DFT results

Within r2SCAN, Na₆O₈SnW (space group P2) (remark: doubtful: it includes the strain energy of another functional's geometry) is found to have a formation energy of -2.04 eV/atom. zinc-blende AlP (space group F4̄3m) ((110)-plane biaxial strain: -3%) was studied in GW (G₀W₀@PBE), where its calculated Eg^dir equals 3.929 eV. In experiments on unstrained AlP (zincblende, F-43m), the smallest direct gap is 3.63 eV (4 K, optical). Within PBEsol+SOC, a two-dimensional (2D) nanosheet of SSeSn is found to have a calculated Eg^dir of 1.362 eV. HfS₄Sn (space group C2/m) (uniaxial strain ∥ [001]: -3.6%) was studied in LDA, where its electronic DOS in a window of about ±0.2 eV centered on the Fermi energy equals 0.080 states/eV per atom. Within MACE-MPA-0 (machine-learned potential), ordered EuIn₀.₅Al₁.₅ (space group R3̄m) (remark: without LO-TO splitting) is found to have a top zone-centre optical mode of 262 cm^-1. Within PBEsol, CaCl₆PbSn (space group P312) ((0001)-plane biaxial strain: +2.4%) is found to have a CBM effective mass of 0.69 m0. Within SevenNet-l3i5 (machine-learned potential), Ba₃O₉TaTi₂ (space group P4/mmm) is found to have a Hill shear modulus of 85.10 GPa, a VRH-averaged elastic modulus E of 211.7 GPa, an elastic stiffness c11 of 278.7 GPa, an elastic stiffness c12 of 99.33 GPa, an elastic stiffness c13 of 83.01 GPa and an elastic stiffness c33 of 183.1 GPa. Within PET-OMAD-S (machine-learned potential), Cs₄O₆TeW (space group P3) is found to have an atomic volume of 26.9 Å3/atom. Within r2SCAN+rVV10, W2Mo2Te5SSe2 (space group Cm) is found to have a calculated band gap of 0.81 eV. HgZnS2 (space group P3m1) was studied in PBE+D4, where its direction-averaged hole mass mh (harmonic mean) equals 0.173 m0. Within rVV10, NbPtSe₄ (space group P2/m) is found to have an a of 5.877 angstrom, a lattice parameter b of 3.716 angstrom, a lattice constant c of 6.424 angstrom, a ρ_calc of 7.149 g/cm3, a mean distance to the closest neighbouring atom of 2.605 angstrom and a lattice angle β of the conventional cell of 90.42 deg. CGePbSi (space group Pm) ((001)-plane biaxial strain: +1%) was studied in PBEsol, where its atomic volume equals 21.6 Å3/atom. Cu₂InO₄Sc (space group C2/m) (uniaxial strain ∥ [001]: +3%) was studied in PBEsol, where its calculated Eg^dir equals 1.276 eV. Within PBE+D3(BJ), PtSe₄Zr (space group P2/m) (at 1.5 GPa) is found to have a distance from selenium to the furthest atom in its first coordination sphere of 2.678 angstrom and a ΔV/V0 of -3.405 %. Within r2SCAN+rVV10, AlN₂P (space group P6̄m2) (lattice fixed to that of AlBN₂) is found to have an electronic DOS in a window of about ±0.2 eV centered on the Fermi energy of 0.301 states/eV per atom and a mean carrier speed at the Fermi energy of 7.167 10⁵ m/s. Cl₃NbO (space group P4₂/mnm) (-3.6% biaxial strain in (001), no Poisson relaxation) was studied in PBE0, where its calculated Eg^dir equals 4.459 eV.